DFT results

PET-MAD-S 1.6 (machine-learned potential) predicts that P substituting for Te in Cd2STe (P-4m2) (1 in 8) has a substitutional energy of 1.18 eV. r²SCAN+D3(BJ)-ATM predicts that a nitrogen-on-oxygen substitution (NO) (site 2 of 4) in lutetium tantalum niobium oxide (Lu$_{2}$TaNbO$_{8}$) (P2, monoclinic) (site fraction 1/16) (remark: doubtful: it includes the strain energy of another functional's geometry) has a substitutional energy of 5.28 eV.